Calculated properties

otherwise H-covered Si(110), band of the Si-H stretch of SiH2 bonded to Ge and Si (2 modes per cell) at the reacting site after the step Si2H6(g) → Si2H5* + H* (at two bonded surface atoms (bare Ge and bare Ge)), 1.3 nm² cell by PBEsol (remark: the product may have lower forms) -> harmonic band position averaged over modes with intensities as weights 2104 cm⁻¹
IGZO (P2/m), H–Zn complex (H<sub>i</sub>–Zn<sub>Ga</sub>), Ga and Zn ordered in rows, charge +1, spin 1/2, about C1 symmetry, nucleus: H with 1 O at 0.97 Å, part of the defect, 3.55 Å from the atom with the most spin by DD-PBE0 on HSE06 geometries -> ¹H Fermi contact coupling -0.01 MHz, ¹H anisotropic hyperfine constant b (A∥ = a + 2b) 1.33 MHz, Voronoi spin population of the atom 0.000 electrons